PBEsol ΔSCF on r2SCAN geometries gives Al on Zn's site next to Cu on Zn's site in wurtzite ZnO (P63mc) (charge 0, atom: Al with 4 O at 1.75 to 1.80 Å, part of the defect) (remark: such values missed their lab check, which had only other elements) a core-level Al 2p binding-energy shift (relative to Al on Zn's site at charge +1) of -0.58 eV.
harmonic transition-state theory on r2SCAN+rVV10//rev-vdW-DF2 gives the reaction H2O* + O* → 2 OH* on Al-terminated D023-ZrAl3(110) (remark: the same calculation in rev-vdW-DF2 missed its lab check on barriers; the barrier may be too low, as DFT didn't follow the whole path) a log10 of the forward rate constant in s⁻¹ (200 °C, per site at unit coverages) of 10.3, a log10 of the forward rate constant in s⁻¹ (300 °C, per site at unit coverages) of 10.6, a log10 of the forward rate constant in s⁻¹ (400 °C, per site at unit coverages) of 10.8 and a log10 of the backward rate constant in s⁻¹ (300 °C, per site at unit coverages) of 2.6.
r2SCAN+rVV10 on rev-vdW-DF2 geometries predicts that an ordered monolayer of the phosphonic acid C7H9O3P (R-PO(OH)2 → RPO3H* + ½ H2, R = benzyl) on (0001) face of bare ruthenium (3.97 molecules per nm², 2 per cell) (remark: this kind of calculation missed its lab check; such changes were mostly too negative) has a change in work function on coating of -2.32 eV.
rev-vdW-DF2 gives atomic F adsorbed on Si-terminated MnP-type RhSi(011) (axes b < a < c) precovered with 15.2 Si per nm² (1.58 nm² cell) (remark: this method missed its lab check on clean surfaces) an adsorption energy (negative if bound) of -5.48 eV and a change in adsorption energy from the clean surface (positive if weaker) of 0.01 eV.
RPBE//rev-vdW-DF2 predicts that Si2Cl6 on the Si-terminated IrSi(011) surface (axes b < a < c) with a precoverage of 7.6 Cl per nm² (1.57 nm² cell) (remark: the same calculation in rev-vdW-DF2 missed its lab check on clean surfaces) has an adsorption energy (negative if bound) of 0.21 eV and a change in adsorption energy from the clean surface (positive if weaker) of -0.19 eV.
PBEsol on r2SCAN geometries gives an Y_Al center in titanium trialuminide (I4/mmm) (the lowest of the inequivalent sites, rich limits set by the pure elements or spontaneous vacancies, ignoring other compounds) (remark: not checked against measurements) a solution energy (Ti-rich, Y from bulk Y) of 0.75 eV and a solution energy (Al-rich, Y from bulk Y) of 1.29 eV.
DFT (r2SCAN) predicts that a Ga atom (bonded to 4 O; 3.65 Å from the defect) at an O vacancy (charge 0; the missing O was bonded to 2 Ga and 2 Zn; nearest metals Zn at 1.5 Å, Ga at 1.5 Å, Zn at 2.3 Å, Ga at 2.3 Å and Ga at 3.5 Å) in amorphous In-Ga-Zn oxide (In:Ga:Zn = 1:3:2) (remark: not checked against measurements; a learned potential made the glass; with the core hole its sign may differ) has an initial-state Ga 1s binding-energy shift (relative to its element's mean in the defect-free film) of 0.00 eV and an initial-state Ga 1s binding-energy shift (relative to the same atom without the defect) of 0.09 eV.
r2SCAN+rVV10 predicts that W substituting for Si at the coincidence interface of C54 TiSi2(001) with two sheets of graphene (substituting for Si 1.8 Å from the interface plane, one solute atom per 0.59 nm², matched at 1:4 surface cells, rotated by 0.1°, graphene strained by -2.8% and -3.4%, with a the shortest axis and c the longest) (remark: not checked against measurements; an idealized interface, with no sites tried inside the graphene) has a segregation energy from a substitutional site in bulk TiSi2 (negative if bound) of -0.64 eV.
harmonic transition-state theory on rev-vdW-DF2 predicts that Ni(CH2CHCH2)2* → Ni(CH2CHCH2)(CH2CHCH)* + H* on Cl-precovered Ni/Si-terminated NiSi(111) (5.2 Cl/nm²) (1.16 nm² cell) (remark: this method missed its lab check on clean surfaces' barriers; the layer rearranges into a higher form than its reference, and a lower one may exist; the barrier may be too high, as the path starts above the reactants' lowest state; the search may have missed a lower arrangement of the layer; may be too fast, as any rise to the separated fragments isn't counted) has a log10 of the forward rate constant in s⁻¹ (200 °C) of 0.9, a log10 of the forward rate constant in s⁻¹ (300 °C) of 2.9 and a log10 of the forward rate constant in s⁻¹ (400 °C) of 4.3.
r2SCAN+rVV10 gives a shorted Hf0.5Zr0.5O2-based FeCAP (Pca21 phase, (111) orientation) with Pt(111) electrodes (6 cation planes thick, ordered alloy, fcc Pt strained to fit the film, abrupt single-domain model, polarization counted from cubic fluorite, with 1/2 O removed for each outermost cation at its top interface, polarized away from the top interface) (remark: not checked against measurements) an out-of-plane zero-field polarization of the structure in the film's middle (counted from cubic fluorite) of 33.2 μC/cm², an electric displacement field in the film's middle of 33.9 μC/cm², an out-of-plane strain in the film's middle (relative to the bulk at the same in-plane lattice) of -0.1 % and a mean out-of-plane polar cation-anion offset in the bulk of 0.17 Å.
DFT (r2SCAN) predicts that the V_O–La_Zr pair in zircon-type ZrSiO4 (in its lowest form at each charge) (remark: one charge would lose its carrier to a band; not checked against measurements) has a transition level above valence band (-1/-2) of 5.35 eV, a pressure coefficient of the transition level's height above the valence band (-1/-2) of 17 meV/GPa and a pressure coefficient of the transition level's depth below the conduction band (-1/-2) of 11 meV/GPa.
DFT (r2SCAN) gives a Zn atom (with a share of the trapped electrons; neighbours O at 1.96 and 2.02 Å; H at 1.76 Å; nearest metal Zn at 2.51 Å; 1.71 Å from the defect) at an O vacancy with one H 2.7 Å away (charge -1; as H on metal; the missing O was bonded to 4 Zn; the metals nearest to the vacant site are Zn at 1.6 Å, Zn at 1.7 Å, Zn at 1.7 Å, Zn at 2.8 Å and Zn at 3.1 Å) in amorphous In-Zn oxide (In:Zn = 1:5) (remark: a learned potential made the glass; metals trap two of the electrons, and in HSE06 such forms are almost never as stable as charge +1) a gain of s electrons in the atom's sphere (relative to the same atom without the defect) of 0.06.
rev-vdW-DF2//r2SCAN+rVV10 predicts that the etch step (*O)SiF3 + HF(g) + H2O(g) → *OH + H2O(g) + SiF4(g) (HF breaking the last Si-O back bond, with H2O as the proton's relay; once the site has reacted with 2 HF) on α-cristobalite SiO2(101) at 4.9 NH2/nm² (1.63 nm² cell) (remark: r2SCAN+rVV10 missed its lab check on barriers; a higher saddle may lie on the way; a lower path may exist; the saddle covers only a later part of the step; the saddle covers only part of the step; the surface is metastable, as it has a lower form) has a reverse barrier (from the adsorbed products) of 0.33 eV.
LAK on r2SCAN geometries predicts that an O atom (bonded to 3 Ga; 2.74 Å from the defect) at an O vacancy holding two H (charge 0; as two H on metals; the missing O was bonded to 1 In, 1 Ga and 1 Zn; nearest metals Ga at 1.7 Å, Zn at 2.1 Å, In at 2.3 Å, Ga at 3.3 Å and Ga at 3.7 Å) in In-Ga-Zn oxide (amorphous, 1:4:1 metal atomic ratio) (remark: such values missed their lab check; a learned potential made the glass) has a quadrupole coupling C_Q of ¹⁷O of 5.78 MHz.
PBEsol ΔSCF on r2SCAN geometries gives the H_i–V_O pair in hexagonal lanthanum oxide (charge +1, on the O site with 6 La at 2.73 Å, atom: O with 4 La at 2.31 to 2.45 Å, 5.1 Å from the defect) (remark: such values missed their lab check; the H fills the vacancy) a core-level O 1s binding-energy shift (relative to the same site in the perfect crystal) of 0.19 eV and a core-level O 1s binding-energy shift (relative to the mean over O's sites in the perfect crystal) of 0.32 eV.
ωB97M-V/SMD//B3LYP-D4 gives the third transition state in the aqueous cleavage of the Si-Si bond of SiH-Si at a corner of a ten-atom cage cut from silicon and capped with H, as on a (111) face (a cluster model of silicon) by NH2O⁻ (3 further explicit waters, etchant at 1 mol/L, associative path; at this point: H transfer) an intrinsic atomic orbital charge on the central Si of 0.67 e and an intrinsic atomic orbital charge on the leaving Si of 0.03 e.